Within r²SCAN, interstitial argon (Arᵢ) in GaAl₇N₈ [Cm, No. 8] (chemically ordered alloy) is found to have a nearest-neighbour Ar–Al distance, charge state +4 of 2.39 angstrom, a nearest-neighbour Ar–Al distance, charge state +2 of 2.24 angstrom, a nearest-neighbour Ar–N distance, charge state +1 of 2.08 angstrom and a nearest-neighbour Ar–Al distance, charge state 0 of 2.07 angstrom.